formula & symmetry & case & theory & remark & result \\
\hline
Y-Pd-In compound Y$_5$Pd$_4$In & P4/mmm & (101) facet, 13.7 Å film & HSE06 hybrid DFT & - & mean density of states in a window of roughly ±0.2 eV centred on E$_F$ 0.434 states/eV per atom \\
TaCoAl2 & P4/mmm & (110) surface, 12.0 Å film & v2-sregTM & - & mean density of states in a window of roughly ±0.2 eV centred on E$_F$ 0.387 states/eV per atom; DOS spin polarization near E$_F$ 13.89 %; largest on-site spin moment 1.069 Bohr magnetons \\
Nb2Ni & I4/mcm & (100) surface, 6.2 Å film & HSE06 hybrid DFT & - & mean density of states in a window of roughly ±0.2 eV centred on E$_F$ 0.862 states/eV per atom \\
Pt-Ni compound PtNi$_2$ & - & (001)-oriented slab, about 11 Å thick, with Co for the outermost Ni & r2SCAN meta-GGA & - & mean density of states in a window of roughly ±0.2 eV centred on E$_F$ 0.973 states/eV per atom; DOS spin polarization near E$_F$ -78.44 %; largest on-site spin moment 2.241 Bohr magnetons \\
Ag-Al compound AgAl$_5$ & P$\bar{3}$m1 & (10$\bar{1}$0) facet, 7.4 Å film & mBEEF & doubtful & mean density of states in a window of roughly ±0.2 eV centred on E$_F$ 0.329 states/eV per atom \\
Rh-Pt compound Rh$_3$Pt & P4/mmm & - & GGA-PBEsol & - & mean density of states in a window of roughly ±0.2 eV centred on E$_F$ 1.354 states/eV per atom; Fermi velocity averaged over the Fermi surface 4.039 10⁵ m/s \\
Ti-Rh-Co compound Ti$_5$RhCo$_4$ & P4/mmm & (101) facet, 11.5 Å film & BEEF-vdW & - & mean density of states in a window of roughly ±0.2 eV centred on E$_F$ 0.998 states/eV per atom; DOS spin polarization near E$_F$ 4.05 %; largest on-site spin moment 0.804 Bohr magnetons \\
B2 CaPd (110) & - & 7.4 Å film & r²SCAN+D3(BJ)-ATM & doubtful & mean density of states in a window of roughly ±0.2 eV centred on E$_F$ 0.342 states/eV per atom \\
Mg-Sc-Rh-Zn compound MgScRhZn & F$\bar{4}$3m & (110) facet, 4.5 Å film & HSE06 hybrid DFT & - & mean density of states in a window of roughly ±0.2 eV centred on E$_F$ 0.734 states/eV per atom \\
Ba-Sr-Zn compound BaSr$_2$Zn$_4$ & Immm & (100) facet, 11.0 Å film & HSE06 hybrid DFT & - & mean density of states in a window of roughly ±0.2 eV centred on E$_F$ 0.798 states/eV per atom \\
neptunium palladium germanide NpPd$_2$Ge$_2$ & I4/mmm & - & HSE06 hybrid DFT & - & mean density of states in a window of roughly ±0.2 eV centred on E$_F$ 0.539 states/eV per atom; DOS spin polarization near E$_F$ -11.08 %; largest on-site spin moment 3.801 Bohr magnetons \\
thorium iridium germanide ThIr$_2$Ge$_2$ & P4/nmm & - & BEEF-vdW & doubtful & mean density of states in a window of roughly ±0.2 eV centred on E$_F$ 0.506 states/eV per atom \\